1. MoSO4 (Cmmm): PET-OMat-S (machine-learned potential) (remark: doubtful: it relaxed to a cell whose proportions differ from the given one's by over 8%) softest optical mode frequency at q = 0 (negative if unstable) -459.0 cm^-1